Computed values

| Compound | Space group | Method | Remark | Density [g/cm³] |
|---|---|---|---|---|
| PdCuAu4 | C2/m | r2SCAN meta-GGA | elastically unstable | 16.3 |
| RuZn2La3Sr3O12 | Cm | r2SCAN meta-GGA | - | 6.28 |
| C12H12BrP | C2/m | r2SCAN+rVV10 | - | 1.57 |
| Sn4Ga5 | I4/mmm | r2SCAN meta-GGA | - | 6.80 |
| Hf2P2O12Se | Cc | r2SCAN meta-GGA | - | 4.33 |
| Mo2PbTl2O8 | R-3m | r2SCAN meta-GGA | elastically unstable | 6.81 |
| CsLuP2Se7 | C2 | r2SCAN+rVV10 | - | 4.66 |
| CaZnO2 | P3121 | r2SCAN meta-GGA | elastically unstable | 4.15 |
| Ta2CrMn | Fm-3m | r2SCAN meta-GGA | - | 13.5 |
| AlPd2Ba2 | R-3m | r2SCAN+rVV10 | elastically unstable | 5.36 |
| Ca3SrBa2 | Cmmm | r2SCAN meta-GGA | - | 2.53 |
| AgIr3Sr2Sb4 | P-4m2 | r2SCAN meta-GGA | - | 9.74 |